Compound  Symmetry  Case  Method  Remark  Result
reaction CH2C(CH2)NC(CH2)N* → CH2C(CH2)N* + CH2CN* on Ni-terminated δ-Ni2Si(100) (axes b < a < c)  -  -  harmonic transition-state theory on r2SCAN+rVV10//rev-vdW-DF2  the same calculation in rev-vdW-DF2 missed its lab check on barriers  log10(kf/s⁻¹) at 200 °C 3.4; log10(kf/s⁻¹) at 300 °C 5.3; log10(kf/s⁻¹) at 400 °C 6.6; log10 of the site-normalized backward rate constant in s⁻¹ at unit coverages, 300 °C -1.8
bare (111)-oriented copper surface  -  Br atom (bonded to Ti, and to 2 Cu of the surface; one of 2 alike) of intact adsorbed TiBr4, surface coverage 1.14 nm⁻²  r2SCAN ΔSCF on r2SCAN+rVV10 geometries  its lab check passed, but had no case like this  Fermi-referenced Br 3d5/2 XPS binding energy calibrated to a single measured peak 69.04 eV
gaseous SiMe3F  -  name: fluorotrimethylsilane  ωB97M-V//ωB97X-D3(BJ)  not checked against measurements  IP_vert 10.84 eV; ionization energy (adiabatic) 9.83 eV
amorphous InGaZnO4 with a low mass density of 5.24 g cm⁻³  -  O atom (bonded to 2 In and 1 Zn; 2.08 Å from the defect) at an O vacancy holding one H (charge -1; as H on metal; the missing O was bonded to 1 In and 2 Zn; nearest metals In at 1.7 Å, Zn at 1.8 Å, Zn at 1.9 Å, Zn at 2.5 Å and Zn at 3.2 Å)  LAK on r2SCAN geometries  such values missed their lab check; a learned potential made the glass; metals trap two of the electrons, and in HSE06 such forms are almost never as stable as charge +1  ¹⁷O C_Q 2.77 MHz
gas-phase dissociative electron attachment e⁻ + Zn(CH2Ph)Cl → Zn(CH2Ph)⁻ + Cl  -  -  B2GP-PLYP-D3(BJ)//ωB97X-D3(BJ)  not checked against measurements  0 K thermochemical threshold energy 3.18 eV
interstitial H in a non-crystalline In-Ga-Zn mixed oxide (In:Ga:Zn = 4:1:1 by moles of metal)  -  model 4 (174 atoms/cell)  HSE06 (relaxed in HSE06) + transition-state theory with r2SCAN prefactors  a learned potential made the glass; the activation energy is too high, to judge by measurements  base-10 logarithm of the defect diffusivity in cm²/s at 100 °C in the +1 charge state -19.3; base-10 logarithm of the defect diffusivity in cm²/s at 200 °C in the +1 charge state -15.3; base-10 logarithm of the defect diffusivity in cm²/s at 300 °C in the +1 charge state -12.7; base-10 logarithm of the defect diffusivity in cm²/s at 400 °C in the +1 charge state -10.9
the gas-phase dissociative electron attachment e⁻ + SiCl2(NEtMe) → SiCl(NEtMe) + Cl⁻  -  -  B2GP-PLYP-D3(BJ)//ωB97X-D3(BJ)  not checked against measurements  0 K thermochemical threshold energy -0.83 eV
the reaction SiHF* → SiH* + F* on Si-terminated MnP-type RhSi(011) (axes b < a < c)  -  -  r2SCAN+rVV10//rev-vdW-DF2  not checked against measurements  ΔrE for separately adsorbed species -0.03 eV
reaction Ta(HF)N* → TaN* + HF* on N-terminated ε-TaN(10-11)  -  -  harmonic transition-state theory on RPBE//rev-vdW-DF2  a reactant or product has no intact minimum  log10(kf/s⁻¹) at 200 °C 10.1; log10(kf/s⁻¹) at 300 °C 10.6; log10(kf/s⁻¹) at 400 °C 11.0
rutile TiO2 with 1 In for Ti and 1 Ta for Ti in 8 formula units  -  lowest arrangement found, stress-free, space group Cm, the ideal rutile cell's axes a ≤ b  LDA  the same calculation in PBEsol on the r2SCAN+rVV10 structure missed its lab check; functionals give different space groups  electronic dielectric constant along a 6.63; optical dielectric constant along the b axis 6.63; cc component of the high-frequency dielectric tensor ε∞ 7.64
otherwise H-covered GaN(0001)  -  reaction NH2* + H* → NH3(g) (recombinative desorption) at two neighbouring top atoms (Sc-NH2 and Ga-H), H on three top atoms in four, 1.05 nm² cell  transition-state theory on ωB97M-V//r2SCAN+rVV10  r2SCAN+rVV10 missed its lab check on barriers; the products lie above the transition state; the surface rearranged as it relaxed  log10(k/s⁻¹) at 700 °C 1.2; log10(k/s⁻¹) at 900 °C 3.4; log10(k/s⁻¹) at 1100 °C 5.0
ordered Hf0.5Zr0.5O2  P-1  point defect C_O, ordered alloy, Wyckoff 2i, site environment 1 Hf + 2 Zr + 1 O, d_avg = 2.20 Å  r2SCAN with HSE06 band edges  such peaks were too low in GaN  photoluminescence peak energy for radiative recombination of a valence-band hole with the defect in charge state +1 1.30 eV
amorphous Ga-Zn mixed oxide with a molar Ga-to-Zn ratio of 5:1  -  Ga atom (bonded to 4 O; to 5 O without the defect; 3.23 Å from the defect) at an O vacancy (charge +2; the missing O was bonded to 3 Ga and 1 Zn; nearest metals Ga at 1.9 Å, Zn at 2.4 Å, Ga at 2.4 Å, Ga at 2.5 Å and Ga at 3.2 Å)  r²SCAN  not checked against measurements; a learned potential made the glass; without the cell's charged background, about 0.2 eV higher per unit of positive charge; with the core hole its sign may differ  Ga 1s BE shift (initial state only) vs. mean Ga BE of the defect-free film 0.38 eV; Ga 1s binding energy shift in the initial-state approximation, relative to the same atom without the defect 0.32 eV
amorphous SiO2 with 4.1 OH per nm²  -  etch step (*O)2SiF2 + NH3(g) → (*O)SiF2(NH2) + *OH (NH3 breaking the Si-O back bond; once the site has reacted with 1 HF), at the Si that starts bonded to F at 1.57, F at 1.58, O at 1.59 and O at 1.61 Å, whose 1.59 Å bond breaks, 1.45 nm² cell  HSE06-D3(BJ)//r2SCAN+rVV10 with a ωB97M-V cluster correction  not checked against measurements; one patch of a glass that a learned potential made; one site of one small amorphous model; the surface is metastable, as it has a lower form  adsorption energy E_ads before reaction (negative = exothermic) -0.79 eV
gaseous MoCpH2⁻  -  quintet, anion of: (cyclopentadienyl)dihydridomolybdenum  PBE0-D3(BJ)//ωB97X-D3(BJ)  -  electronic energy of the triplet state with respect to the quintet state 0.22 eV
CaPd2Ge2  I4/mmm  r2SCAN lattice parameters and atomic positions  PBEsol + Boltzmann transport with a constant relaxation time  the same calculation in r2SCAN missed its lab check on Hall coefficients for a constant mean free path  ordinary Hall coefficient for B ∥ a and ωcτ ≪ 1 at 295 K (RH < 0 for electrons) 1.68 ×10⁻¹⁰ m³/C; ordinary Hall coefficient R0 in the low-field limit (T = 295 K, H ∥ c, negative for electrons) 0.357 ×10⁻¹⁰ m³/C; ordinary RH at 295 K (low-field limit, directional average, negative if electron-like) 1.24 ×10⁻¹⁰ m³/C
4-atom iron cluster on the (0001) surface of ruthenium  -  most stable 3D or vertical isomer  r2SCAN+rVV10  the program warned about an electronic state  d_min(Fe-Fe) in the cluster 2.34 Å; shortest bond length to surface Ru 2.47 Å; Bader net charge on the supported cluster (positive = electron-deficient) 0.95 e; net Hirshfeld spin moment of the cluster 13.0 μB; adhesion energy relative to the free cluster frozen in its supported geometry (positive = bound) 9.25 eV
bare monoclinic ZrO2(-111)  -  N atom (bonded to 2 C and Si, and to Zr of the surface; one of 2 alike) of intact adsorbed SiMe2(NMe2)2, coverage 0.75 per nm²  PBEsol ΔSCF on r2SCAN+rVV10 geometries  not checked against measurements  ΔEb(N 1s) vs. N bound to 2 C and one Si in gaseous (CH3)2Si[N(CH3)2]2 0.79 eV
amorphous Ga2O3  -  O atom (bonded to 4 Ga; 2.69 Å from the defect) at an O vacancy (charge 0; the missing O was bonded to 3 Ga; nearest metals Ga at 1.5 Å, Ga at 1.7 Å, Ga at 2.0 Å, Ga at 2.8 Å and Ga at 3.1 Å)  r²SCAN  such values missed their lab check; a learned potential made the glass  ¹⁷O C_Q 2.95 MHz; asymmetry ηQ of the quadrupole coupling tensor 0.44
zircon-type HfSiO4  -  point defect Ga_Hf  HSE06  not checked against measurements  upper limit of the stable charge-state range 1 e; lower end of the stable charge-state range -3 e
H-terminated Si(100)-(2×1) (one H per dimer atom) after addition of 1.7 HF per nm²  -  recoil ejection of F from the surface, F recoil perpendicular to and away from the surface, site 0.13 Å below the outermost atom, 1 F–Si surface bond, cell area 1.18 nm², 0 K  r2SCAN+rVV10 on r2SCAN geometries  the same calculation in r2SCAN missed its lab check on differences between elements' cohesive energies  unrelaxed removal energy of neutral F (all atoms fixed) 6.33 eV
gas-phase reaction NiCl2(tmeda) → NiCl(tmeda) + Cl  -  tmeda: tetramethylethylenediamine  ωB97M-V//PBE0-D3(BJ)  -  bond-breaking enthalpy at 298 K 360.5 kJ/mol; Gibbs energy change on reaction at 298 K and 1 bar 318 kJ/mol; Gibbs energy change on reaction at 500 K and 1 bar 289 kJ/mol; Gibbs energy change on reaction at 700 K and 1 bar 260 kJ/mol
gas-phase dissociation BMe(NMe2)⁻ → B(NMe2) + CH3⁻  -  -  ωB97M-V//ωB97X-D3(BJ)  not checked against measurements; more diffuse functions might bind the anion more; the ion is at best metastable  dissociation energy at 0 K 2.69 eV
Si2H6(a) + F(a) → SiH3SiH2(a) + HF(a) on NbSi2(10-12) (Si-terminated)  -  -  rev-vdW-DF2  this method missed its lab check  reaction barrier referenced to the separately adsorbed reactants 1.51 eV